r2SCAN meta-GGA predicts that diffusive transport of phosphorus along the Σ3[1-10](112) symmetric tilt GB in rhodium (fcc) (remark: this method missed its lab check) has a migration barrier of the pair of substitutional P and a vacancy on Rh sites (along [1-10]) of 0.59 eV, a migration barrier of the pair of substitutional P and a vacancy on Rh sites (along [11-1]) of 0.92 eV, a migration barrier of the P interstitial or interstitialcy (along [1-10]) of 1.18 eV and a migration barrier of the P interstitial or interstitialcy (along [11-1]) of 3.00 eV.